Eu3Ni4Ga4 (space group I-43m) / PBE+U / E_form: -0.4 eV atom⁻¹
manganese selenide (space group R-3m), ε_biax = -1% in the (0001) plane / DFT (PBE) / net magnetization: 0.0 μB per atom